DFT results

Task: estimate the WC result for Ag4In4Se5S3 (P1) (remark: doubtful: it includes the strain energy of another functional's geometry).
Answer: mixing energy relative to AgInS2 and AgInSe2 in the Pna21 structure 0.065 meV/atom